DFT results

Crystal; Space group; Case; Functional; Calculated band gap [eV]; observed
monoclinic arsenic telluride; -; -; DFT-PBE; 0.47; band gap = 1.0 eV (monoclinic, 0 K)
ordered In0.5Al0.5N(100); Pna2_1; 14.4 Å thick layer; HSE06@PBE; 2.01; In0.5Al0.5N (alloy, wurtzite, P63mc): optical gap = 2.56 eV (film, sputtered on sapphire, degenerate n-type 10^20-10^21 cm-3, Burstein-Moss shifted)
In3AlO6; Cm; -; DFT-PBEsol; 1.52; -
B-tantalum pentoxide(001); -; 10.7 Å thick layer; HSEsol; 4.29; bulk Ta2O5 (phase not stated): band gap = 3.9 eV
Ag2CS3; Cmc2_1; -; DFT (LDA); 0.20; -
LaZrBr2; R3m; two-dimensional (2D) nanosheet, 3-layer stack; PBE+D3(BJ); 0.00; -
ordered ZnS0.8Te0.2(100); I-4m2; 5.9 Å thick layer; DFT-HSE06; 2.29; -
InGa2As2Sb; P3m1; -; HSE06+D3(BJ); 0.00; -